crystal; space group; case; functional; atomic orbital magnetic moment (most magnetic element) [μ_B]; E_strained − E_unstrained [meV atom⁻¹]; σ (uniaxial, tension positive) [GPa]
Fe3Ge; Pm-3m; [001] axis strained by +2%, remaining dimensions unchanged; DFT-PBEsol; 0.058; 3.488; 4.959